First-principles data

## atomic Br adsorbed on Ir(111), with a quarter layer of O in fcc hollows (2×2), 0.98 adsorbates per nm²
RPBE results
shortest bond from adsorbate Br to surface Ir: 2.47 Å